{"formula": "BaScAgS2Se", "sg": "Cmcm", "case": "at 2 GPa", "xc": "r2SCAN", "static relative permittivity": 23.2}
{"formula": "Ba2O2Te", "sg": "C2/m", "xc": "MACE-MPA-0 (machine-learned potential)", "G_H [GPa]": 22.64, "Young's modulus (Voigt–Reuss–Hill average) [GPa]": 58.33, "Hill-averaged Poisson ratio": 0.288, "isotropic aggregate V_P [km/s]": 3.739, "polycrystalline shear wave velocity [km/s]": 2.039, "Debye temperature Θ_D from the average sound velocity [K]": 227.1}
{"formula": "NbZn3Pt4", "sg": "I4/mmm", "xc": "RPA@r2SCAN", "enthalpy of formation [eV atom⁻¹]": -0.50}
{"formula": "CdZn4Se2Te3", "sg": "R3m", "case": "keeping the CdZn4S2Te3 lattice", "xc": "SevenNet-l3i5 (machine-learned potential)", "lowest zone-center optical phonon frequency (negative if imaginary) [cm-1]": 22.83}
{"formula": "TaNi", "sg": "P4/nmm", "case": "biaxially strained by +0.75% in the (001) plane", "xc": "EAM (force field)", "E_strained − E_unstrained [meV atom⁻¹]": 0.394, "half-trace of the in-plane stress tensor (compression negative) [GPa]": 0.565}
{"formula": "Rb2TlI3", "sg": "Immm", "xc": "HSE06", "calculated energy band gap [eV]": 4.19}
{"formula": "SrZnTeO5", "sg": "C2/c", "xc": "G0W0+BSE", "n_BSE(589 nm)": 1.833}
{"formula": "Na2CdPb", "sg": "F-43m", "xc": "PET-OMAD-S (machine-learned potential)", "enthalpy of formation [eV atom⁻¹]": -0.15}
{"formula": "Pd5Sn", "sg": "C2/m", "case": "-3% biaxial strain in the (010) plane", "xc": "r2SCAN", "V/N [Å^3/atom]": 15.3}
{"formula": "TiSnPtS6", "sg": "R3", "xc": "rVV10", "calculated energy band gap [eV]": 0.48}
{"formula": "InAl2P2As", "sg": "P3m1", "xc": "r2SCAN", "hole conductivity effective mass (directional harmonic mean) [m_0]": 0.266}
{"formula": "In2SnBi2", "sg": "C2/m", "xc": "PBEsol", "lowest zone-center optical phonon frequency (negative if imaginary) [cm-1]": 21.04}
{"formula": "ZnCd4SSe4", "sg": "Imm2", "case": "[100], [010] shear strain component = +1.5%", "xc": "DD-RSH-CAM", "calculated energy band gap [eV]": 1.75}
{"formula": "Pd2InF8", "sg": "C2/m", "case": "[010] axis strained uniaxially by +1%", "xc": "optB88-vdW", "density of states within about 0.4 eV of the Fermi energy [states/eV per atom]": 0.242}
{"formula": "LaRuGeN", "sg": "P4/nmm", "xc": "PET-OMat-S (machine-learned potential)", "enthalpy of formation [eV atom⁻¹]": -0.80}
{"formula": "Ag4CaP2", "sg": "R-3m", "xc": "vdW-DF-cx", "remark": "doubtful: it includes the strain energy of another functional's geometry", "enthalpy of formation [eV atom⁻¹]": -0.28}